Calculated properties

r2SCAN meta-GGA run on 4H-SiC (space group P63mc), C on Si's site next to Mg on Si's site, 4H polytype, charge -2, C1 symmetry, local vibrational mode: the highest of 4, mostly of atoms other than the defect's C, in a phonon gap (remark: its lab check passed, but had no case like this) finished: ¹²C→¹³C isotope shift of the harmonic frequency for the defect's C atom = -1.7 cm⁻¹, harmonic isotope shift ν(¹³C) − ν(¹²C) for one C neighbor 1.66 Å from the defect's C = -10.4 cm⁻¹
HSE06 hybrid DFT run on As dangling bond (backed by two Ga and one As) with Se in place of the As near the interface of Al2O3 on As-terminated GaAs(001), 1.2 Å into the GaAs from interface 2, the lower As-terminated (001) face of GaAs against Al2O3 (remark: one site in one model; shallow levels aren't counted) finished: thermodynamically stable charge state for EF at the GaAs valence band maximum = 0.00 e, stable charge state at the CBM of GaAs = -2 e
ωB97M-V/SMD//B3LYP-D4 run on second transition state in the aqueous acid hydrolysis of the In-As bond of In(OH)₂(H₂O)-AsH₂ (a cluster model of InAs) by H₃O⁺, 1 further explicit water, etchant at 1 mol/L, hydrolysis; at this point: In-As breaks finished: WBI(In–As_leaving) = 0.13, central In atomic charge (IAO) = 1.61 e, IAO atomic charge on the departing As atom = 0.15 e
RPBE//rev-vdW-DF2 run on adsorbed SiH₃CH₃ splitting into adsorbed CH₃ and adsorbed SiH₃ on the Si-terminated (111) facet of NiSi₂, precovered with 5.2 CH₂CHCH₂ nm⁻², 1.15 nm² cell (remark: not checked against measurements; the surface itself rearranges; the layer has a lower arrangement that the search missed; the search may have missed a lower arrangement of the layer) finished: reaction energy relative to isolated adsorbed species, without coadsorbate interactions = 0.95 eV
r2SCAN+rVV10 run on capacitor at V = 0 (film: wurtzite Al₀.₈₆B₀.₁₄N (0001), both electrodes: NbN (111) with N termination), 8 cation planes thick, ordered alloy with zigzag chains of the rarer cation, rock-salt NbN strained to fit the film, single domain, planes counted from the interface that the polarization points away from (remark: not checked against measurements; an electrode reconstructed; an interface reacted) finished: out-of-plane polar off-centering of cations relative to anions in cation plane 1 = 0.57 Å, out-of-plane polar off-centering of cations relative to anions in cation plane 2 = 0.54 Å, out-of-plane polar off-centering of cations relative to anions in cation plane 3 = 0.54 Å, out-of-plane polar off-centering of cations relative to anions in cation plane 4 = 0.54 Å, out-of-plane polar off-centering of cations relative to anions in cation plane 5 = 0.55 Å, out-of-plane polar off-centering of cations relative to anions in cation plane 6 = 0.55 Å
HSE06+D3(BJ)//r2SCAN+rVV10 run on isolated Ta atom on a WSe₂ monolayer under 1.5% in-plane biaxial tensile strain (remark: the same calculation in r2SCAN+rVV10 missed its lab check on metal adatoms; the adatom is metastable, as it's lower once it enters or rearranges the surface) finished: adatom binding energy relative to the free atom (negative = bound) = -2.051 eV
binary-encounter-Bethe (BEB) theory on G0W0 levels//ωB97X-D3(BJ) run on gaseous BH(OH)2, name: dihydroxyborane (remark: not checked against measurements) finished: electron energy at which the ionization cross section peaks = 90 eV
HSE06 hybrid DFT run on theta-Al2O3 (space group C2/m), Hf on Al's site next to a vacancy of O, in its lowest form at each charge (remark: the supercell may bias an open shell's anisotropy; not checked against measurements) finished: (0/-1) charge transition level above the VBM at -1.5% hydrostatic volume change = 5.680 eV, (0/-1) charge transition level above the VBM at +1.5% hydrostatic volume change = 5.617 eV, defect level E(0/-1) − Ev, (001) biaxial strain of -2% = 5.816 eV, defect level E(0/-1) − Ev, (001) biaxial strain of +2% = 5.461 eV, CTL (0/-1) referenced to the valence band edge at -1% strain, uniaxial loading along [100] = 5.640 eV, CTL (0/-1) referenced to the valence band edge at +1% strain, uniaxial loading along [100] = 5.658 eV
r2SCAN+rVV10 run on (010) surface of NiSi (indexed in Pnma with b as the shortest axis), initially clean, following adsorption of 7.1 oxygen atoms per nm², removal of one surface atom as NiO(g), 1.13 nm² cell (remark: not checked against measurements; a rebuilt layer, which a real surface needn't reach; an upper bound; the starting surface has a lower form) finished: E_removal (easiest site found, any ligands from the surface) = 8.75 eV
r2SCAN meta-GGA run on RuTi (space group Pm-3m, No. 221), (110) surface, 17.3 Å slab, relaxed in the 1×1 cell, cut between atomic planes 2.17 Å apart, with Ru and Ti outermost on both sides, for the Ti atom 2.14 Å below the outermost atom finished: outward displacement from the ideal bulk position = 0.03 Å, displacement parallel to the surface from the ideal bulk site = 0.00 Å, partial charge from Bader analysis = 1.41 e, closest Ti-Ru contact = 2.516 Å
r2SCAN+rVV10//rev-vdW-DF2 run on the reaction Ti(N(CH3)2)3(Cp)* → Ti(N(CH3)2)2(Cp)* + N(CH3)2* on Si-terminated C54-TiSi2(111) precovered with 7.7 CH3 per nm², 1.82 nm² cell (remark: the same calculation in rev-vdW-DF2 missed its lab check on clean surfaces' barriers; the surface itself rearranges; an adsorbed state may be short-lived; the barrier may be too high, as the path starts above the reactants' lowest state; the layer rearranges into a higher form than its reference, and a lower one may exist) finished: barrier height from the adsorbed reactant to the transition state = 2.08 eV
HSE06 hybrid DFT run on ordinary Si-Si bond with an additional sulfur atom close to the interface between SiO₂ and Si₀.₇₅Ge₀.₂₅(001) coherently strained to Si, 1.6 Å into the Si0.75Ge0.25 from interface 1 (remark: one site in one model) finished: net spin moment, q = 0 = 0.00 Bohr magnetons, shortest bond distance from the S atom, to a neighbouring Si, charge state 0 = 2.119 Å, IAO partial charge on S (charge state 0) = -0.44 e
optB86b-vdW run on MgBr₂ stacked parallel on SnSe₂ at the halfway registry between AbC AbC and AbC BcA, sites lettered from the bottom, anions in capitals, strained to a common lattice (remark: not checked against measurements; sensitive to the choice of valence shells) finished: ΔE relative to AbC AbC stacking = 14.90 meV per unit cell, interlayer separation measured between the facing planes of atoms = 3.334 Å
rev-vdW-DF2 run on Al(CH₃)F₂* → Al(CH₃)F* + F* step on Al-terminated D0₂₃-ZrAl₃(110) (remark: this method puts whole depositions too far uphill) finished: reaction energy relative to isolated adsorbed species, without coadsorbate interactions = 0.23 eV
r2SCAN-D4//ωB97X-D3(BJ) run on gas-phase ion-pair formation e⁻ + Te(NEt2)(OH) → Te(OH)⁻ + NEt2⁺ (rearranged) + e⁻ (remark: not checked against measurements) finished: thermochemical onset at 0 K = 5.29 eV
RPBE on rescaled r2SCAN geometries run on additional C atom in a-Ti₄₂C₁₇N₄₁, mean over cells, without zero-point energy (remark: not checked against measurements; the glass itself settled at a site, which makes this unsure; a most stable site has a host atom moved to another place, and a lower one may have been missed; an unconverged hop may be higher; the glass itself settled at a saddle, which makes this unsure; one hop may have a higher saddle; exchange with the host's own atoms wasn't searched, and may be easier; for H in metallic glasses such barriers are mostly above the measured ones; a learned potential made the glass) finished: activation energy of the diffusion coefficient = 2.94 eV